formula & symmetry & case & functional & result \\
\hline
Sr2YSbO6 & P21/c & at 8 GPa & GLLB-SC & calculated minimum direct band gap 7.712 eV \\
Ni2GeSi & P21/m & -1% biaxial strain in the (001) plane & PET-OMAD-S (machine-learned potential) & volume 12 Å^3/atom \\